First-principles data

slab model of the orthorhombic Pca21 HfO₂ (111) surface (free-standing, 5 cation layers), polarized along c, with Cl⁻ and H⁺ adsorbed on the positive and negative surfaces respectively, each at a coverage of 1 per 45 Å² by r2SCAN+rVV10 (remark: not checked against measurements) -> in-plane surface stress τ in the direction of the 7.11 Å cell vector (positive in tension) 4.81 N/m, surface stress in the in-plane direction orthogonal to the 7.11 Å edge of the surface cell (positive values tensile) 2.76 N/m, absolute off-diagonal component of the surface stress tensor, with one axis along the 7.11 Å cell edge 0.09 N/m